Simulation summary

Q: What does DSH give for 2H-silver aluminum oxide?
A: The calculated band gap is 3.51 eV.
In experiments on AgAlO2 (β, cristobalite type), the band gap is 2.95 eV.